DFT results

compound & system & theory & remark & result \\
\hline
removal of the CH$_3$N(CH$_3$)CH$_2$CHN(CH$_3$)CH$_3$ ligand from adsorbed Ni(CH$_3$N(CH$_3$)CH$_2$CHN(CH$_3$)CH$_3$) on Ni(111) to form Ni* + CH$_3$N(CH$_3$)CH$_2$CHN(CH$_3$)CH$_3$* & - & harmonic transition-state theory on RPBE//rev-vdW-DF2 & - & log₁₀ of the forward rate constant k$_f$ (s⁻¹) at 200 °C -4.3; log₁₀ of the forward rate constant k$_f$ (s⁻¹) at 300 °C -1.6; log₁₀ of the forward rate constant k$_f$ (s⁻¹) at 400 °C 0.3; common logarithm of the rate constant of the back reaction in s⁻¹ per site, at 300 °C and unit coverages 9.4 \\
reaction CoO(iPr-amd)* → Co(iPr-amd)* + O* on Co(0001) & iPr-amd: N,N'-diisopropylacetamidinate & harmonic transition-state theory on rev-vdW-DF2 & this method missed its lab check on barriers; the barrier may be far too high, as the path may not begin at the reactant's lowest pose & log₁₀ of the forward rate constant k$_f$ (s⁻¹) at 200 °C 6.3; log₁₀ of the forward rate constant k$_f$ (s⁻¹) at 300 °C 7.7; log₁₀ of the forward rate constant k$_f$ (s⁻¹) at 400 °C 8.6; common logarithm of the rate constant of the back reaction in s⁻¹ per site, at 300 °C and unit coverages 9.8 \\
reaction CO* → C* + O* on Si-terminated tetragonal WSi2(112) precovered with 9.6 CO per nm² & 1.24 nm² of surface per periodic cell & harmonic transition-state theory on rev-vdW-DF2 & this method missed its lab check on clean surfaces' barriers; the surface itself rearranges; an adsorbed state may be short-lived; the layer has a lower arrangement that the search missed; the search may have missed a lower arrangement of the layer; may include a further rebuilding of the surface; the layer is metastable & log₁₀ of the forward rate constant k$_f$ (s⁻¹) at 200 °C 2.2; log₁₀ of the forward rate constant k$_f$ (s⁻¹) at 300 °C 3.9; log₁₀ of the forward rate constant k$_f$ (s⁻¹) at 400 °C 5.1 \\
H-loss step Si$_3$H$_8$* → SiH$_3$SiHSiH$_3$* + H* on the ScSi(010) slab (Sc/Si-terminated, bulk cell edges c < a < b) & - & harmonic transition-state theory on rev-vdW-DF2 & this method missed its lab check on barriers; it probably has a faster way to split & log₁₀ of the forward rate constant k$_f$ (s⁻¹) at 200 °C 9.6; log₁₀ of the forward rate constant k$_f$ (s⁻¹) at 300 °C 10.6; log₁₀ of the forward rate constant k$_f$ (s⁻¹) at 400 °C 11.3; common logarithm of the rate constant of the back reaction in s⁻¹ per site, at 300 °C and unit coverages 8.3; log10 of the fraction of gas-phase collisions with the surface that lead to reaction at 300 °C 0.0 \\